When a Ba_Hf-W_Hf pair in baddeleyite-type HfO₂ (charge +1, spin 1/2, about C1 symmetry, nucleus: Hf with 8 O at 2.02 to 2.88 Å, 2.17 Å from the atom with the most spin) is calculated with PBEsol on HSE06 geometries (remark: a lower, rearranged state exists; the isotropic part lacks core polarization), the ¹⁷⁷Hf isotropic hyperfine parameter a_iso is -8.68 MHz and the dipolar ¹⁷⁷Hf hyperfine coupling constant T (A∥ = a_iso + 2T) is -0.45 MHz.